Computed values

Task: estimate the DFT (r2SCAN) result for Co3RuNi2Ga6 (space group I4mm) (remark: doubtful: it includes the strain energy of another functional's geometry).
Answer: energy of mixing from Co2NiGa3 and Ru2NiGa3 in the P4/mmm structure -11.35 meV/atom